Simulation summary

## AgNi5Se8 (space group I-4m2), neutral Se-on-Ni antisite (4-fold site), 28-atom cell, from the pure elements
r2SCAN+rVV10 results
formation energy E<sub>f</sub>: 1.57 eV

## trigonal MgCd<sub>2</sub>Zn<sub>3</sub>S<sub>6</sub> (space group #156), S-site Cl (site 3 of 6), 1-in-24 replacement
r²SCAN results
substitution energy E<sub>sub</sub>: 1.05 eV

## orthorhombic MnPd<sub>3</sub>PtZn<sub>3</sub> (space group #47)
r2SCAN+rVV10 results
magnetization M: 0.58 μB/atom

## orthorhombic Sc<sub>3</sub>GaO (space group #63), (110)-oriented surface, 6.4 Å slab
GAM results
DOS near E<sub>F</sub> (about ±0.2 eV): 1.111 states/eV per atom

## monoclinic PbSnSTe (space group #11)
HSE results
volume per atom: 29.7 A^3/atom

## CsBC4N4 (space group I41/a), neutral Cs vacancy, 40-atom cell
HSE results
computed widest band gap in the vicinity of the Fermi level: 7.298 eV
total magnetization of the cell: 1 Bohr magnetons
largest local spin magnetic moment μ<sub>spin</sub>: 0.034 Bohr magnetons

## titanite-type CaGe<sub>2</sub>O<sub>5</sub> (space group #15), Ge-site As (6-fold site), 12.5% As doping
LDA results
computed widest band gap in the vicinity of the Fermi level: 1.706 eV
computed energy separation between the highest filled and lowest empty states: 0.000 eV

## MgSc4PdCu2 (space group R-3m), (11-20) surface, 7.0 Å film
HSE results
work function Φ: 3.63 eV